Simulation summary

YHgSTe in R3̄m by HSE06 hybrid DFT => calculated electronic band gap 0.0 eV